Computed values

alpha-aluminium oxide in R-3c, rhombohedral, Pt-for-Al substitution, net spin 1 μB at charge +2 and 0 μB at charge +1; HISS (remark: this method missed its lab check); double donor level (+2/+1) above Ev 0.38 eV; double donor level (+2/+1) below Ec 9.06 eV